Formula	Symmetry	Case	Method	Result	observed
Pt2NCl	P-4m2, tetragonal	-0.8% biaxial strain in the (001) plane	PET-OMat-S (machine-learned potential)	atomic volume 15.6 A^3/atom	-
Ga5P3As2	R3m	-	PBE	hole conductivity effective mass (directional harmonic mean) 0.147 m₀; arithmetic mean of the Voigt and Reuss shear moduli 46.58 GPa; isotropic Young's modulus in the Voigt–Reuss–Hill (VRH) scheme 114.4 GPa; C11 139.3 GPa; C12 39.19 GPa	-
calcium lead titanium oxide (CaPbTi2O6)	P4mm, tetragonal	-	PBEsol	static dielectric constant κ 77.4	Ca0.50Pb0.50TiO3 (alloy): static permittivity = 525 (298 K, approximate, ~80 nm thick polycrystalline film)
Lu3GeN3O2	Fmm2	-	r2SCAN	density 10.35 g cm⁻³; ⟨dNN⟩ 2.023 angstrom; lattice constant a 8.940 angstrom; length of lattice vector b 10.97 angstrom; c lattice constant 8.786 angstrom; average first-shell bond length around the Lu site 2.515 angstrom	-
lithium niobium sulfide (LiNbS3)	R3c, rhombohedral	-1.5% biaxial strain in the (0001) plane	r2SCAN+D3(BJ)-ATM	hole conductivity effective mass (directional harmonic mean) 0.721 m₀; strain-induced change in total energy 2.710 meV/atom; average of the two in-plane principal stresses (tension taken as positive) -1.540 GPa	-
ditantalum silicide	I4/mcm, tetragonal	on the lattice of Ta2Co	PBE	⟨dNN⟩ 2.569 angstrom; mean distance between the silicon site and the 10 closest atoms 2.585 angstrom	-
intermetallic CoPd3Fe2	Amm2, orthorhombic	-	PBEsol	density 10.37 g cm⁻³; ⟨dNN⟩ 2.573 angstrom; lattice constant a 4.335 angstrom; length of lattice vector b 2.661 angstrom; c lattice constant 13.60 angstrom; mean distance between the iron site and the 12 closest atoms 2.626 angstrom	-
tungsten titanium oxide (WTiO4)	Pnc2, orthorhombic	-0.8% uniaxial strain along [100]	PBE	atomic volume 10.9 A^3/atom	-